With binary-encounter-Bethe (BEB) theory on Hartree-Fock orbitals with an ωB97M-V threshold, we obtain for gaseous ZnMe(NiPr2) (name: (diisopropylamido)(methyl)zinc) (remark: not checked against measurements) a total ionization cross section at an incident electron energy of 50 eV of 22.2 Å², a total ionization cross section at an incident electron energy of 70 eV of 23.7 Å², a total ionization cross section at an incident electron energy of 100 eV of 23.3 Å², a total ionization cross section at an incident electron energy of 200 eV of 18.9 Å², a total ionization cross section at an incident electron energy of 500 eV of 11.4 Å² and a total ionization cross section at an incident electron energy of 1000 eV of 7.05 Å².
With DD-RSH-CAM, we obtain for Cr in an interstitial position ($\mathrm{Cr_{i}}$) in orthorhombic Ta$_{3}$N$_{5}$ (remark: this charge state isn't settled) a nearest-neighbour Cr–N distance, charge state +3 of 2.05 Å and a nearest-neighbour Cr–N distance, charge state +2 of 2.17 Å.
Calculations on perovskite SrZrO3 with 6 Ca for Sr in 8 formula units (one quasi-random cell, stress-free, space group P21/m, pseudocubic axes a ≤ b ≤ c) with LDA (remark: the same calculation in r2SCAN+rVV10 missed its lab check) yield a soft-mode wavenumber along a of 95 cm-1, a soft TO mode frequency for E ∥ b of 106 cm-1, a soft-mode frequency (E ∥ c) of 196 cm-1, a soft-mode share of the a-axis lattice permittivity of 0.46, a proportion of the ionic dielectric response along b arising from the soft phonon of 0.17 and a Δε$_{soft}$/ε$_{ion}$ along c of 0.22.
With r2SCAN-D4//rev-vdW-DF2, we obtain for solid Ti2(C6H15NSi)2(NMe2)4 (C6H15NSi has SMILES CC[Si]([N-2])(CC)CC) (2 formula units per primitive cell of the P21/c molecular crystal) (remark: the same calculation in rev-vdW-DF2 missed its lab check on differences between like compounds; melting and decomposition are ignored; this method overstates metal-organics' vapor pressures, on average over tenfold) a log10 of the vapor pressure in Pa at 25 °C of -5.4, a log10 of the vapor pressure in Pa at 200 °C of 2.9, a log10 of the vapor pressure in Pa at 250 °C of 4.2, a log10 of the vapor pressure in Pa at 300 °C of 5.3 and a temperature giving 1 Torr saturation vapor pressure over the solid of 448 K.
With PBEsol, we obtain for Ti-site-substituted TiO$_{2}$ of α-PbO$_{2}$ type containing 4 Ge per 8-formula-unit cell (single quasirandom atomic arrangement, relaxed to σ$_{ij}$ = 0) (remark: the same calculation in r2SCAN+rVV10 missed its lab check; these methods wrongly put other TiO2 phases below rutile; the α-PbO2-type cell's phonons weren't tested) a relative energy (rutile = 0) of 10.3 meV per formula unit.
With RPBE//rev-vdW-DF2, we obtain for the reaction SiHCl3* → SiCl3* + H* on Rh(211) (remark: it probably has a faster way to split; further bonds break past the saddle; the reactant is unbound in this method, so this means little) an E$_{TS}$ − E$_{IS}$, with the adsorbed reactant as initial state of 0.27 eV.
Calculations on an O atom (bonded to 2 In and 1 Ga; 2.94 Å from the defect) at interstitial H (charge -1; as H on metal; nearest metals Ga at 1.5 Å, Ga at 2.5 Å, In at 2.6 Å, In at 3.0 Å and In at 3.1 Å) in amorphous indium gallium zinc oxide with an atomic ratio of In:Ga:Zn = 2:2:1 with r2SCAN (remark: not checked against measurements; a learned potential made the glass; usually not the lowest form at this charge; includes a lasting rearrangement of the glass; without the cell's charged background, about 0.2 eV higher per unit of positive charge; with the core hole its sign may differ) yield an initial-state O 1s core-level binding energy shift relative to the O average in the defect-free film of -0.18 eV and an initial-state contribution to the O 1s binding energy shift, referenced to the same atom with no defect present of -0.01 eV.
Calculations on AlCl₃ on Ge(100)-(2×1) with each dimer atom capped by a single Cl (not dissociated, surface concentration 0.78E14 cm-2) with rev-vdW-DF2//r2SCAN+rVV10 (remark: not checked against measurements; counts from the monomer, though the vapour can be largely dimers) yield an E$_{ads}$ (negative for stable adsorption) of -0.68 eV.
With r2SCAN, we obtain for the Cu_Al–S_Al pair (with S off-center) in Al (Fm-3m) (108-site cell, d$_{pair}$ = 4.34 Å, site-to-site distance 3.99 Å, no host neighbors in common, CN(S–Al) = 3) an excess relaxation volume of the pair over the two separated defects combined of 0.5 Å3, a largest shift in position of any host atom of 0.12 Å, a partial charge on copper from Bader analysis of -0.83 e, a nearest Cu–Al separation of 2.71 Å, a Cu off-site displacement of 0.09 Å and a partial charge on sulfur from Bader analysis of -1.78 e.
With RPBE//rev-vdW-DF2, we obtain for Ti(NH$_{3}$)I$_{4}$(ads) → Ti(NH$_{3}$)I$_{3}$(ads) + I(ads) on TiN(100) with mixed N/Ti termination (remark: this method puts whole depositions too far uphill) a reaction energy relative to isolated adsorbed species, without coadsorbate interactions of 0.10 eV.
With harmonic transition-state theory on r2SCAN+rVV10//rev-vdW-DF2, we obtain for the reaction cyclo[CCHCHCHCH]* → CHCHCHCHC* on Si-terminated C54-TiSi2(111) (remark: the same calculation in rev-vdW-DF2 missed its lab check on barriers; the surface itself rearranges) a log10(k$_{f}$/s⁻¹) at 200 °C of -1.0, a log10(k$_{f}$/s⁻¹) at 300 °C of 1.6, a log10(k$_{f}$/s⁻¹) at 400 °C of 3.4 and a base-10 logarithm of the reverse reaction rate constant in s⁻¹ at 300 °C of 0.0.
With r2SCAN + harmonic transition-state theory, we obtain for a Si dangling bond (backed by three Si, a centre of the Pb family) near the interface of Si4O5N2 on Si(001) (0.9 Å into the Si from interface 1, total charge -1, reaction: Si-H + H in a bond of the channel → bare Si + H2) (remark: one path at one site in one model; the bonds that change differ from those named; only H's modes are counted; no tunnelling; the same calculation in HSE06 missed its lab check) a hydrogen/deuterium rate ratio of the forward reaction at 125 °C of 2.5, a hydrogen/deuterium rate ratio of the forward reaction at 400 °C of 1.9, a reverse H/D kinetic isotope effect at 125 °C of 3.3 and a reverse H/D kinetic isotope effect at 400 °C of 2.4.